We ran LDA on r2SCAN+rVV10 geometries on a free-standing ZrO2 slab (parent phase: polar orthorhombic Pca21, orientation: (011), cation layers: 8) (polar axis c, with 3 NH3 taken up on each face per 38 Å² cell) (remark: not checked against measurements; includes the effect of the field from its faces' net charge; the bare film is only metastable; it may have no barrier to the lower form; only metastable) and found that its binding energy per adsorbed NH3 relative to the pristine film (negative for favorable binding) is -1.288 eV.